First-principles data

wurtzite GaN, pair made of a Cd-for-Ga substitution and an As-for-N substitution, lowest-energy structure taken separately for each charge | HSE06 (remark: its two charges lie on unlike sites or axes; a charge isn't stable at this strain; not checked against measurements) | (+1/0) charge transition level above the VBM at -2% biaxial strain in the (001) plane: -0.095 eV
baddeleyite-type HfO2, pair made of a W-for-Hf substitution and a La-for-Hf substitution, lowest-energy structure taken separately for each charge | HSE06 (remark: the supercell may bias an open shell's anisotropy; it may have changed its form; not checked against measurements) | (0/-1) charge transition level above the VBM at -2% biaxial strain in the (001) plane: 3.896 eV